r2SCAN+rVV10 run on La3Ni4Si2 [C2/m], (010) surface, 8.0 Å film finished: density of states within about 0.2 eV of the Fermi level = 0.829 states/eV per atom
BEEF-vdW run on Hf4CuP(101) surface [P4/mcc], film thickness 6.0 Å finished: density of states within about 0.2 eV of the Fermi level = 1.133 states/eV per atom
vdW-DF3-opt2 run on Ni6BSi2 [P31m], neutral point defect B_Ni (12-fold site), simulation box of 27 atoms finished: density of states within about 0.4 eV of the Fermi level = 0.318 states/eV per atom
HISS run on Mg2AgGaSe4 [I-42m], (100) surface, 6.0 Å film finished: theoretical band gap = 2.59 eV